Simulation summary

r2SCAN meta-GGA predicts that the neutral C interstitial (C_i) in TiNb2Ru4Al in R-3m (32-atom simulation cell) has a density of states within about 0.4 eV of the Fermi level of 0.356 states/eV per atom. HSE06 hybrid DFT predicts that NaAlSe2 in C2/c has a volume of 25 Å³/atom. r2SCAN meta-GGA predicts that AlB2-type VB2 has a density of states within about 0.4 eV of the Fermi level of 0.371 states/eV per atom. MACE-MPA-0 (machine-learned potential) gives TiNb2Mo5 in I4/mmm a volume of 16 Å³/atom.